Simulation summary

| Crystal | Symmetry | Case | Functional | Remark | Result |
|---|---|---|---|---|---|
| a-SiO2 terminated by OH at an areal density of 4.1 nm⁻² | - | band of the torsion of OH bonded to Si (one mode per cell) at the reacting site after the step O-H* + O-Hf(OH)3* → (O)2Hf(OH)2* + H2O (earlier: HfCl4 binds at O-H and loses Cl as HCl, then H2O replaces the grafted group's Cl with OH, releasing HCl (three times)), cell covering 1.5 square nanometres | rev-vdW-DF2 | such values missed their lab check in r2SCAN+rVV10; one small patch, and a learned potential made the glass; the product may have lower forms | harmonic wavenumber 797 cm-1 |
| 4H-SiC | P63mc | Mg on Si's site next to Si on C's site, on the quasi-cubic site of C and the quasi-cubic site of Si, net spin 1 μB at charge +3 and 2 μB at charge +2 | r2SCAN meta-GGA | it has rearranged away from the named sites; one charge is never the lowest (negative U); this method missed its lab check | transition level above valence band (+3/+2) 0.85 eV; transition level below conduction band (+3/+2) 1.75 eV |
| SnSSe/PtSe2 van der Waals bilayer in AbC CbA stacking, upper SnSSe layer with Se facing PtSe2, S facing vacuum and Sn in between | - | site order bottom to top, uppercase = anion, coherently strained layers | rev-vdW-DF2 | not checked against measurements; sensitive to the choice of valence shells | energy relative to AbC AcB stacking 76.58 meV per unit cell; interlayer spacing between the facing atomic planes 3.638 Å |
| NbP | I41md | freestanding (100) thin film (t = 0.67 nm), 4 atomic layers thick, top surface covered by an ordered oxygen overlayer at 2.6 atoms nm⁻², T = 300 K, current ∥ [010] | RPBE on rescaled r²SCAN geometries | not checked against measurements; functionals differ widely on its moments | ballistic conductance per width (Fermi level shifted by -0.2 eV) 3.25 G₀/nm; ballistic conductance per width (Fermi level shifted by -0.1 eV) 2.52 G₀/nm; ballistic conductance per width (Fermi level shifted by +0.1 eV) 2.58 G₀/nm; ballistic conductance per width (Fermi level shifted by +0.2 eV) 3.24 G₀/nm |
| zinc-blende GaSb | F-43m | vanadium (V, which isn't a vacancy) on Ga's site, net spin 2 μB at charge 0 and 3 μB at charge -1 | DD-r²SCAN | - | transition level above valence band (0/-1) 0.57 eV; transition level below conduction band (0/-1) 0.14 eV |
| Mo_Ge-doped rutile-type GeO2 (P42/mnm) at 2.08% Ge-site occupancy (7.5×10^20 cm^-3) | - | neutral dopants arranged periodically, fixed undoped r2SCAN cell, without spin-orbit interaction | r2SCAN meta-GGA | not checked against measurements | theoretical mean energy of the lowest majority-spin impurity band in the gap (above the valence band edge) 0.98 eV; theoretical bottom of the lowest majority-spin impurity band in the gap (above the valence band edge) 0.97 eV; theoretical top of the lowest majority-spin impurity band in the gap (above the valence band edge) 0.98 eV; filling of the lowest majority-spin impurity band in the gap 100 %; share on Mo of the lowest majority-spin impurity band in the gap 79 %; share on Mo's neighbors of the lowest majority-spin impurity band in the gap 7 % |
| Ta_3 cluster on Si(111):H with each top-layer Si atom bonded to one H | - | most stable isomer identified, with any surface reaction | DFT (PBEsol) | the same calculation in r2SCAN+rVV10 missed its lab check; it reacts with the surface, and a lower structure may well be missing | binding energy per atom against isolated adatoms (positive if bound) 1.12 eV |
| Ni3Si | Pm-3m | vacancy-assisted Cu migration, Ni sublattice, paired with V_Ni, rich limits at the elemental references or the onset of spontaneous vacancy formation, other compounds not considered | PBEsol on r²SCAN geometries | the same calculation in r2SCAN missed its lab check; an upper bound; diffusion in real samples may be far faster | activation energy of diffusion with equilibrium vacancies (Ni-rich) 2.74 eV; activation energy of diffusion with equilibrium vacancies (Si-rich) 2.03 eV |
| amorphous In-Ga-Zn oxide (In:Ga:Zn = 1:4:1) | - | O atom (bonded to 2 Ga and 1 Zn; 3.01 Å from the defect) at interstitial H (charge -1; as a hydroxyl; nearest metals Ga at 2.4 Å, Zn at 2.5 Å, Ga at 2.8 Å, In at 2.8 Å and Zn at 3.0 Å) | r2SCAN meta-GGA | not checked against measurements; a learned potential made the glass; metals trap two of the electrons, and in HSE06 such forms are almost never as stable as charge +1; without the cell's charged background, about 0.2 eV higher per unit of positive charge; with the core hole its sign may differ | initial-state O 1s binding-energy shift (relative to its element's mean in the defect-free film) -0.15 eV; initial-state O 1s binding-energy shift (relative to the same atom without the defect) -0.03 eV |
| Hf0.75Zr0.25O2 (Pca2₁) doped with Si at 6.25% of the cation sublattice | - | stress-free, one Hf23Zr7Si2O64 SQS, homogeneous ferroelectric reversal along the tetragonal-mediated path | DFT-LDA | not checked against measurements; the tetragonal structure is distorted | switching barrier 28.2 meV per formula unit; energy of the reversed state relative to the start, with the dopants left in place 8.6 meV per formula unit; spontaneous polarization (half the charge switched along c) 46.5 μC/cm² |
| zircon-type HfSiO4 | - | O-site F complexed with Hf-site Y (FO–YHf), charge -1, spin 1/2, about Cs symmetry, nucleus: Hf with 7 O at 2.10 to 2.23 Å and 1 F at 2.34 Å, 3.3 Å from the atom with the most spin | HSE06 hybrid DFT | this charge is never the stable one; the isotropic part lacks core polarization | isotropic ¹⁷⁷Hf hyperfine coupling a 14.2 MHz; axial ¹⁷⁷Hf hyperfine coupling b (A∥ = a + 2b) 1.20 MHz |
| ZnS | F-43m | O on S's site at the perfect screw dislocation, Burgers vector 1/2⟨110⟩, line along ⟨110⟩, core structure: shuffle set, in the middle of a six-membered ring, one defect per 15.2 Å of line | r2SCAN meta-GGA | - | distance from O to its nearest atom (at the core, charge 0) 1.84 Å; Löwdin charge of O (at the core, charge 0) -1.27 e; distance of its best site from the core's centre (charge 0) 1.9 Å; excess Voronoi volume of its best site in the clean core (charge 0) 0.5 % |
| SiH2I2* → SiH2I* + I* elementary reaction on Si-terminated PtSi ((011) facet, axes b < a < c) with an F precoverage of 5.1 per nm² | - | 1.58 nm² of surface per periodic cell | r²SCAN+rVV10//rev-vdW-DF2 | not checked against measurements; it may split as it lands | reaction energy (each species adsorbed separately) -0.02 eV |
| a-La2O3/a-SiO2 interface with a nearby oxygen vacancy | - | distance to interface 2 = 4.0 Å, in a-La2O3, La coordination number 4 | r2SCAN meta-GGA | one site in one model; a metastable level in HSE06; the glass itself may hold the carrier; not converged with the cell's size; the same calculation in HSE06 missed its lab check | transition level above valence band of amorphous La2O3 (+1/0) 3.22 eV |
| Ti2N | P42/mnm | interstitial Zn | r2SCAN meta-GGA | - | magnetic moment of Zn 0 μB; relaxation volume 11.6 Å³; shortest Zn-Ti distance 2.29 Å; shortest Zn-N distance 2.65 Å |
| aqueous cleavage of the Si-B bond of SiH2(OH)-BH3⁻ (a cluster model of boron-doped silicon) by HF2⁻ with NH4⁺ | - | 3 more waters included explicitly, 1 mol dm⁻³ etchant with its components already associated, proceeds directly with no adduct | LC-ωPBE-D3(BJ)/SMD//B3LYP-D4 | this method missed its lab check | Gibbs energy barrier at 25 °C (largest rise from the reactants or any minimum reached first) 87.5 kJ/mol; log10 of the Eyring rate per bond in s⁻¹ (25 °C, 1 mol/L of preassociated etchant) -2.5 |
| gaseous BF2I | - | name: difluoroiodoborane | binary-encounter-Bethe (BEB) theory on G0W0 levels//ωB97X-D3(BJ) | not checked against measurements | total electron-impact ionization cross section at 100 eV 8.30 Å²; total electron-impact ionization cross section at 200 eV 6.75 Å²; total electron-impact ionization cross section at 500 eV 4.09 Å²; total electron-impact ionization cross section at 1000 eV 2.52 Å² |
| H-covered Ge(001)-2×1 | - | reaction SiH2Cl2(g) + H* → SiH2Cl* + HCl(g) (exchange with a surface group; the molecule's Si atom gives one of its own H atoms to the leaving group, and takes the surface's) at a surface Sn atom next to Ge, 2.56 nm² cell | transition-state theory on HSE06-D3(BJ)//r²SCAN+rVV10 | not checked against measurements | log10 of the rate of crossing the barrier in s⁻¹ (from the gas at 1 Torr, per free site, 300 °C) -8.1; log10 of the rate of crossing the barrier in s⁻¹ (from the gas at 1 Torr, per free site, 400 °C) -6.4; log10 of the rate of crossing the barrier in s⁻¹ (from the gas at 1 Torr, per free site, 500 °C) -5.2; log10 of the rate constant of crossing the barrier in s⁻¹ (from the adsorbed state, 300 °C) -0.2; log10 of the rate constant of crossing the barrier in s⁻¹ (from the adsorbed state, 400 °C) 1.8; log10 of the rate constant of crossing the barrier in s⁻¹ (from the adsorbed state, 500 °C) 3.3 |
| amorphous multicomponent oxide with In, Ga and Zn cations in a mole ratio of 5:1:3 | - | O atom (bonded to 4 In at 2.07 to 2.47 Å), undefected host, quenched structure no. 6 | LAK on r²SCAN geometries | such values missed their lab check; a learned potential made the glass | quadrupole coupling C_Q of ¹⁷O -3.29 MHz |
| CH3CH2C adsorbed on the Al-terminated Ni2Al3(10-11) surface | - | - | r²SCAN+rVV10//rev-vdW-DF2 | the same calculation in rev-vdW-DF2 missed its lab check | formation energy (against CH4(g) and H2(g)) 1.61 eV |
| Al2O3/4H-SiC(0001) | - | O atom (bonded to 3 Al at 1.77 to 1.86 Å; 3.1 Å from the defect's centre; 3.0 Å into the amorphous Al2O3 from the interface at the Si face (0001) of 4H-SiC) at an O vacancy (charge +2; 2.9 Å into the amorphous Al2O3 from the interface at the Si face (0001) of 4H-SiC) in a stack | PBEsol ΔSCF on HSE06 geometries | atoms' shifts narrowly missed their lab check; one small model of the interface; includes a wider rearrangement of the stack; atoms move off their sites | core-level O 1s binding-energy shift (relative to the same atom without the defect) 1.92 eV; initial-state part of the O 1s shift (relative to the same atom without the defect) 1.63 eV; final-state (screening) part of the O 1s shift (relative to the same atom without the defect) 0.29 eV |
| reduced-density amorphous InGaZnO4 (ρ = 5.53 g cm⁻³) | - | O atom (bonded to 1 In and 2 Ga; 3.24 Å from the defect) at an O vacancy (charge 0; the missing O was bonded to 2 In and 2 Ga; nearest metals Ga at 1.8 Å, In at 1.9 Å, Ga at 2.4 Å, In at 2.6 Å and Ga at 3.4 Å) | LAK on r²SCAN geometries | such values missed their lab check; a learned potential made the glass | quadrupole coupling C_Q of ¹⁷O 5.53 MHz |
| Hf in place of one Si atom 0.4 Å below the Sc-terminated ScSi(010) surface | - | axes c < a < b | RPBE on rescaled rev-vdW-DF2 geometries | the same calculation in rev-vdW-DF2 missed its lab check on pure metals; run without spin, though it may be magnetic; reference state: run without spin, though it may be magnetic | segregation energy (from the like site 5.4 Å deep, negative if this site is favored) -0.52 eV |
| amorphous multicomponent oxide with In, Ga and Zn cations in a mole ratio of 3:1:1 | - | O atom (neighbours In at 2.11 Å (which has 5 O), In at 2.16 Å (5 O), In at 2.26 Å (5 O), In at 2.52 Å (6 O)), quenched sample no. 8, free of defects, convolved with a 1 eV broadening function, energies calibrated on the observed peak of ZnO | r²SCAN with half a core hole | not checked against measurements; a learned potential made the glass | peak cross-section of the O K-edge absorption (1st of 3 peaks) 1.28 Mb; peak cross-section of the O K-edge absorption (2nd of 3 peaks) 0.63 Mb; peak cross-section of the O K-edge absorption (3rd of 3 peaks) 0.95 Mb |
| Ca5Sn4O13 | Cmc21 | - | DFT (PBEsol) | not checked against measurements | static permittivity (at 0 K) 16 |
| clean Mo(110) | - | C atom (bonded to 2 H and 2 C) of intact adsorbed Si(nPr)(OMe)3, areal coverage of 0.65 per square nanometer | PBEsol ΔSCF on r²SCAN+rVV10 geometries | its lab check passed, but had no case like this; at best metastable, as a reacted form is lower; the hole is probably overscreened in this small cell; a charge-transfer final state, so the main line may lie higher | core-level C 1s binding energy (from the Fermi level, calibrated to one measured line) 286.52 eV |
| V2N | P-31m | migration of the B interstitial | RPBE on rescaled r²SCAN geometries | not checked against measurements; the lowest interstitial has a host atom off its site, which may take a high barrier to reach; in the undisturbed crystal it would dissolve less, bind to vacancies more strongly and perhaps move faster | migration barrier for diffusion within the (001) plane (without zero-point energy) 2.32 eV; migration barrier for diffusion within the (001) plane (with zero-point energy from r2SCAN) 2.28 eV |
| β-Si3N4(0001) with 6.0 NH2 and 6.0 NH per nm² | - | band of the symmetric N-H stretch of weakly hydrogen-bonded NH2 bonded to Si (one mode per cell) at the reacting site before the step N-H* + B2H6 → N-B2H5* + H2, 1.5 nm² cell | DFT (PBEsol) | not checked against measurements | infrared intensity (per cell, field normal to the surface) 2.7 km/mol |
| Ni2Si | Pnma | Ni-site Mo (MoNi), most stable of the symmetry-inequivalent sites | r2SCAN meta-GGA | - | Bader charge of Mo 0.43 e; magnetic moment of Mo 0 μB; relaxation volume 7.6 Å³; shortest Mo-Si distance 2.43 Å; shortest Mo-Ni distance 2.63 Å |
| reaction Ru(EtCp)(dmpd)* → Ru(cyclo[C(CH2CH3)CCHCHCH])(dmpd)* + H* on Ru(10-15) precovered with 5.9 O per nm² | - | 1.69 nm² cell, dmpd: 2,4-dimethylpentadienyl | optB88-vdW//rev-vdW-DF2 | the same calculation in rev-vdW-DF2 missed its lab check on clean surfaces' barriers; the layer rearranges into a higher form than its reference, and a lower one may exist; the search may have missed a lower arrangement of the layer | activation barrier from the adsorbed reactant 1.06 eV; energy of the transition state relative to the gas-phase reactant -2.30 eV |
| amorphous Ga-Zn oxide (Ga:Zn = 1:5) | - | Zn atom (neighbours O at 1.90, 1.91 and 1.98 Å; nearest metal Zn at 3.03 Å; 3.19 Å from the defect) at interstitial H (charge +1; as a hydroxyl; nearest metals Zn at 2.5 Å, Zn at 2.6 Å, Zn at 2.6 Å, Zn at 2.7 Å and Zn at 2.7 Å) | LAK on r²SCAN geometries | such values missed their lab check; a learned potential made the glass; includes a lasting rearrangement of the glass | quadrupole coupling C_Q of ⁶⁷Zn 50.6 MHz; field-gradient asymmetry η 0.20 |
| ferroelectric orthorhombic HfO2 | - | Hf-site In (InHf), spin-polarized, total moment 2 μB at charge state +1 and 1 μB at charge state 0 | DD-r²SCAN | the same atoms are lower as another defect; the host itself traps this carrier about as well | transition level above valence band (+1/0) 0.92 eV; transition level below conduction band (+1/0) 5.95 eV |